Simulation summary

transition-state theory on rev-vdW-DF2//r2SCAN+rVV10 gives the reaction Ru(EtCp)2 → Ru(EtCp)* + EtCp* (Ru(EtCp)2 = bis(ethylcyclopentadienyl)ruthenium) at a full inhibitor layer of butanoic acid (bound by nPrCOOH → C4H7O2* + ½ H2; 6.1 per nm²), less one molecule per cell, on clean Cu(111) (1.48 nm² cell, gas at 10 Pa) (remark: not checked against measurements; a surface atom is drawn up, over an unknown barrier; from a constrained structure, not a true saddle; the final products' energy is unknown; the inhibitors move aside, over an unknown barrier; with estimated vibrations) a log10(net TOF / s⁻¹) at 150 °C, without competing reactions of -49.6, a log10(net TOF / s⁻¹) at 250 °C, without competing reactions of -40.3 and a log10(net TOF / s⁻¹) at 350 °C, without competing reactions of -33.9.